{"formula": "ScZrN₂", "sg": "No. 194", "case": "spin-orbit: if heavy", "xc": "phonons alone in r2SCAN, at 300 K", "ρ_ph(300 K) from r2SCAN with any SOC correction [μΩ·cm]": 25.30, "r2SCAN electron mean free path at 300 K, including any spin-orbit correction [nm]": 8.1}
{"formula": "bixbyite In₂O₃", "xc": "r2SCANh", "calculated E_g^dir [eV]": 2.49, "calculated SOC-corrected band gap [eV]": 2.49, "crystallographic density D_x [g/cm^3]": 7.11, "E_compound − E_competing phases [meV/atom]": -537, "experimental value": "band gap 2.7 eV, band gap 2.8 eV (indirect), density 7.179 g/cm³ (D5_3)"}